DFT results

HfNbAg [P4/nmm, tetragonal] / PBEsol / formation energy: -0.1 eV/atom
caesium silver bismuth iodide (Cs$_2$AgBiI$_6$) [Fm$\bar{3}$m, cubic] / PBEsol / formation energy: -1.0 eV/atom
NaClF$_2$ [R$\bar{3}$m, rhombohedral] / HSE06 (remark: doubtful: it includes the strain energy of another functional's geometry) / formation energy: -1.6 eV/atom
AgPtCu$_{10}$ [I4/mmm, tetragonal] / SevenNet-0 (machine-learned potential) / formation energy: 0.0 eV/atom